First-principles data

Compound	Space group	System	Functional	Remark	Substitutional energy [eV]
HfSe3	P21/m	Ru substituting for Se (site 3 of 3), 1 in 24	rVV10	doubtful	3.6
trigonal Cr2Ta4C3	P3m1	Hf-for-Ta substitution (site 4 of 4), sublattice concentration 1/16	GAM	doubtful: it includes the strain energy of another functional's geometry	0.4
hexagonal MnRbI3	P63/mmc	Co-for-Mn substitution, sublattice concentration 1/6	r2SCAN	-	2.1
Ta4WRu3	I4/mmm	Zr substituting for Ta, 1 in 16	r2SCAN	-	-0.5
monoclinic HgCd4MgTe6	Cm	P-for-Te substitution (site 1 of 6), sublattice concentration 1/18	HSE06	doubtful: it includes the strain energy of another functional's geometry	2.0
tetragonal MoTi2Zr	P4/mmm	vanadium-for-Ti substitution, sublattice concentration 1/16	HSE06	doubtful: the cells may differ in a second way, such as a distortion that only some of them made, so their differences needn't come from the stated change	-0.2
tetragonal Fr4TeO5	I4	Ta-for-Te substitution, sublattice concentration 1/4	OFR2	doubtful: it includes the strain energy of another functional's geometry	-5.1
cubic Sc3SiC	Pm-3m	Ni-for-Si substitution, sublattice concentration 1/7	HSE06	doubtful: it includes the strain energy of another functional's geometry	1.3
CsCl-type FeSi	-	Cu-for-Si substitution, sublattice concentration 1/16	r2SCAN	-	1.0
monoclinic Sn4S6SeTe	Cm	Ga-for-Sn substitution (next to 5 S and 1 Te), sublattice concentration 1/8	HSE06	doubtful: it includes the strain energy of another functional's geometry	0.6
BaTiO3	C2221	H substituting for O (site 5 of 5), 1 in 18	HSE06	doubtful: it includes the strain energy of another functional's geometry	4.7
tetragonal Pd5YMg2	I4/mmm	In-for-Mg substitution, sublattice concentration 1/8	r2SCAN+SOC	doubtful: it includes the strain energy of another functional's geometry	0.1
δ-SnAu	P63/mmc	Ni-for-Au substitution, sublattice concentration 1/16	PET-OMat-S (machine-learned potential)	-	0.2
orthorhombic Sc2S3	Fddd	In-for-Sc substitution (site 2 of 2), sublattice concentration 1/16	SG4	-	3.9
tetragonal Rh5VMg2B2	P4/mbm	Fe-for-vanadium substitution, sublattice concentration 1/4	r2SCAN	-	0.3
monoclinic Bi2SnIn2	C2/m	Tl-for-In substitution (2-fold site), sublattice concentration 1/12	optB88-vdW	doubtful: it includes the strain energy of another functional's geometry	0.0
FeSi-type RuSi	P213	Te substituting for Si, 1 in 16	PBEsol	-	3.1
orthorhombic VMgO3	Cmcm	S-for-O substitution (2-fold site), sublattice concentration 1/24	r2SCAN	-	3.5
cubic Sn2La6NO	Fm-3m	P-for-N substitution, sublattice concentration 1/4	HSE06	doubtful	1.2
monoclinic Ti3B4	C2/m	S-for-B substitution (9-fold site), sublattice concentration 1/20	HSE06	-	0.6
La3Rh2In3	P31m	Cd substituting for In, 1 in 9	rev-vdW-DF2	doubtful: it includes the strain energy of another functional's geometry	0.3
TaAs	I41md	Si substituting for As, 1 in 18	SCAN+rVV10	doubtful: it includes the strain energy of another functional's geometry	0.7
orthorhombic ZnRu2La5	Fmmm	Hf-for-La substitution (3-fold site), sublattice concentration 1/20	PBEsol	-	0.5
double perovskite NbCoSr2O6	Fm-3m	S-for-O substitution, sublattice concentration 1/24	HSE06	doubtful: it includes the strain energy of another functional's geometry	4.4